{"compound": "hexagonal Ti4AlC2Sb", "space_group": "P-6m2, No. 187", "method": "PBEsol", "cell length a [Å]": 3.116, "unit-cell edge length c [Å]": 13.42}
{"compound": "(0 1 0)-oriented orthorhombic lead zirconate titanate 50/50 surface", "space_group": "Amm2, No. 38", "system": "16.0 Å thick film", "method": "PBEsol", "mean distance to the closest neighbouring atom [Å]": 2.029, "film thickness (nucleus to nucleus) [Å]": 15.62, "minimum atomic pair distance r_min [Å]": 1.761}
{"compound": "4H-Ag", "space_group": "P63/mmc", "system": "(0001) surface, 16.9 Å film", "measured": "Ag (Fm-3m): mean surface energy = 1.13 J/m² (solid-vapor)", "method": "PET-OMat-S (machine-learned potential)", "surface energy [J/m²]": 0.70}
{"compound": "LiCuIn2Se4", "space_group": "I-4", "method": "PBE", "cell length a [Å]": 5.929, "unit-cell edge length c [Å]": 11.90}
{"compound": "cubic lanthanum monoxide", "space_group": "Fm-3m, No. 225", "method": "PBEsol", "DOS within ~0.2 eV of E_F [states/eV per atom]": 0.491, "average Fermi velocity [10⁵ m/s]": 7.114}
{"compound": "(11-20)-oriented rhombohedral Li2NbBiO6 surface", "space_group": "R-3, No. 148", "system": "5.2 Å thick film", "method": "HSE06@PBE", "calculated VBM–CBM gap [eV]": 2.67}
{"compound": "(11-20)-oriented wurtzite mercury(II) sulfide surface", "system": "8.3 Å thick film", "measured": "bulk HgS (α (trigonal)): band gap = 2.0 eV", "method": "HSE06", "calculated VBM–CBM gap [eV]": 1.81}
{"compound": "monoclinic antimony(III) bromide", "space_group": "C2/m, No. 12", "system": "two-dimensional crystal, layer count 2", "method": "PBE+D3(BJ)", "mean distance to the closest neighbouring atom [Å]": 2.826, "out-of-plane distance between the outermost atoms [Å]": 9.762, "average layer-to-layer distance [Å]": 6.452}
{"compound": "(0 1 0)-oriented orthorhombic TiW2 surface", "space_group": "Cmmm, No. 65", "system": "6.7 Å thick film", "method": "rev-vdW-DF2", "remark": "doubtful: it includes the strain energy of another functional's geometry", "surface energy [J/m²]": 3.02}
{"compound": "(11-20)-oriented hexagonal LaCuGe surface", "space_group": "P6_3/mmc, No. 194", "system": "8.6 Å thick film", "method": "PBE", "calculated VBM–CBM gap [eV]": 0.00}
{"compound": "monoclinic TiCrV2O8", "space_group": "C2/m, No. 12", "method": "PBE", "density [g cm⁻³]": 3.757, "mean distance to the closest neighbouring atom [Å]": 1.772, "cell length a [Å]": 8.404, "b [Å]": 5.642, "unit-cell edge length c [Å]": 6.146, "∠(a, c) of the conventional cell [°]": 90.34}
{"compound": "Mg2Br3Cl", "system": "two-dimensional crystal", "method": "rSCAN", "ionization potential [eV]": 7.10}
{"compound": "FeO", "space_group": "Fm-3m", "method": "revPBE", "net spin moment [μ_B/atom]": 2.00}
{"compound": "O1-nickel(IV) oxide", "system": "two-dimensional crystal, layer count 3", "method": "r²SCAN+rVV10", "calculated lowest direct bandgap [eV]": 1.657}
{"compound": "(11-20)-oriented trigonal CGeSi6 surface", "space_group": "P3m1, No. 156", "system": "5.5 Å thick film", "method": "PBE", "surface energy [J/m²]": 0.80}
{"compound": "Ta2GaAl", "space_group": "Pmmm", "system": "(110) surface, 9.3 Å film", "method": "SevenNet-0 (machine-learned potential)", "surface energy [J/m²]": 1.63}